Calculated properties

Compound; Space group; Case; Method; Remark; Result
cubic Cu; Fm-3m; step running along the [010] direction on the (100) facet, unreconstructed, one layer high, from the vicinal (301) surface with terraces 5.3 Å wide; r²SCAN+rVV10 on rescaled PBEsol geometries; such dipoles came out smaller than the few measured ones; step dipole moment per period (positive if it lowers the work function) 0.081 D
gaseous Ti(SH)2; -; name: bis(sulfanyl)titanium; ωB97M-V without VV10//ωB97X-D3(BJ); -; dipole moment 3.62 D
β-CSi; -; Co replacing Si, charge +1, no free-carrier scattering, 1e20 defects/cm³; PBEsol (partly with r²SCAN force constants) + T-matrix and Boltzmann transport; "the same calculation in r2SCAN missed its lab check on dopants that give free carriers; from a small supercell, whose images affect the defect strongly"; "mean phonon-defect scattering rate from the mass change alone (2 THz) 0.10 ns⁻¹; mean phonon-defect scattering rate from the mass change alone (3 THz) 0.63 ns⁻¹; mean phonon-defect scattering rate from the mass change alone (4 THz) 2.8 ns⁻¹; mean phonon-defect scattering rate from the mass change alone (6 THz) 42 ns⁻¹; mean phonon-defect scattering rate from the mass change alone (8 THz) 90 ns⁻¹; mean phonon-defect scattering rate from the mass change alone (12 THz) 40 ns⁻¹"
CO on Ru(0001) with every fcc hollow filled by H; -; coverage 0.99 per nm², intact; vdW-DF2; -; shortest bond from adsorbate C to surface Ru 1.89 Å
Si3N4 (amorphous, surface NH2: 4.3 nm⁻², surface NH: 4.3 nm⁻²); -; etch step (*N)3SiF + H2O(g) → (*N)2SiF(OH) + *NH (H2O breaking the Si-N back bond), at the Si that starts bonded to F at 1.61, N at 1.74, N at 1.74 and N at 1.75 Å, whose 1.74 Å bond breaks, 1.16 nm² cell; transition-state theory on HSE06-D3(BJ)//r²SCAN+rVV10; "r2SCAN+rVV10 missed its lab check on barriers; a lower path may exist; its edge-sharing tetrahedra may be unusually reactive; one patch of a glass that a learned potential made; one site of one small amorphous model; the surface is metastable, as it has a lower form"; "log10 of the rate of crossing the barrier in s⁻¹ (from the gas at 1 Torr, per free site, 25 °C) -25.8; log10 of the rate of crossing the barrier in s⁻¹ (from the gas at 1 Torr, per free site, 250 °C) -13.9; log10 of the rate of crossing the barrier in s⁻¹ (from the gas at 1 Torr, per free site, 600 °C) -7.4; log10 of the rate constant of crossing the barrier in s⁻¹ (from the adsorbed state, 25 °C) -24.9; log10 of the rate constant of crossing the barrier in s⁻¹ (from the adsorbed state, 250 °C) -9.2; log10 of the rate constant of crossing the barrier in s⁻¹ (from the adsorbed state, 600 °C) -0.9"
H-terminated Si(100)-(2×1) with one H per dimer atom; -; reaction Si-H* + B2H6 → Si-B2H5* + H2 (ligand exchange on a hydrogen-ended surface), 1.18 nm² cell; r²SCAN+rVV10; not checked against measurements; adsorption energy before reaction (negative if bound) -0.18 eV
third intermediate in the aqueous cleavage of the Si-N bond of Si(NH2)3-NHSiH3 (a cluster model of silicon nitride) by two HF; -; "3 further explicit waters, etchant at 1 mol/L, its parts already together, associative path; at this point: adduct"; B3LYP-D4/C-PCM; -; Si-N distance (bond to the leaving group) 1.788 Å
Pbcn-phase HfO2 with Sr substituting 3.12% of the cations, compensated by O vacancies at 1.56% of O sites; -; clamped to the polar phase's (001) plane at -3% biaxial strain, in its own lowest orientation, one quasi-random Hf31SrO63 cell; r²SCAN+rVV10; -; "mean Bader charge of Sr 1.60 e; mean Bader charge of Hf 2.72 e; mean Bader charge of O -1.36 e"